Calculated properties

C6H2B2Cl2Se4 in P-1; r2SCAN+D3(BJ); computed band gap: 3.22 eV
alpha-O in C2/m; HSE06+D3; shortest distance from O to its first shell of neighbours: 1.209 Å; longest distance from O to its first shell of neighbours: 1.209 Å